First-principles data

Ti4Cr (space group I4/m) by GGA-PBEsol → E_form 0.0 eV atom⁻¹
Zn4Te3Se (space group Cm) by HSE → E_form -0.5 eV atom⁻¹
Mg4NiTl (space group I422) by GGA-PBEsol → E_form 0.0 eV atom⁻¹
SrCuGe3 (space group I4mm) by r²SCAN → E_form -0.3 eV atom⁻¹
ScRhAu2 (space group P4/mmm) by HSE → E_form -0.8 eV atom⁻¹
ordered In0.75Ga0.25As0.75P0.25 (space group R3m) by PET-OMat-S (machine-learned potential) → E_form -0.2 eV atom⁻¹
LaCuSb (space group P63/mmc) by MACE-MPA-0 (machine-learned potential) → E_form -0.8 eV atom⁻¹
AgBS2 (space group I-42d) by GGA-PBEsol → E_form -0.3 eV atom⁻¹
Ba2AgCu2 (space group R-3m) by HSE → E_form -0.1 eV atom⁻¹
Sr2Si3Al (space group P-6m2) by LDA → E_form -0.4 eV atom⁻¹
SrMgAg (space group P4/nmm) by vdW-DF3-opt2 → E_form -0.3 eV atom⁻¹
ordered Cd1.5Hg0.5MnTe3 (space group P3m1) by SCAN+rVV10 (remark: not the ground state) → E_form -0.4 eV atom⁻¹